Calculated properties

1. Mg$_{2}$LaZn$_{2}$ intermetallic (space group I4/mmm), (1 0 0) surface, 8.6 Å thick film: HSE06 density of states within about 0.2 eV of the Fermi energy 0.619 states/eV per atom
2. BaCaAu$_{2}$ intermetallic (space group Fm$\bar{3}$m), (1 1 0) surface, 8.0 Å thick film: MS0 (remark: doubtful) density of states within about 0.2 eV of the Fermi energy 0.748 states/eV per atom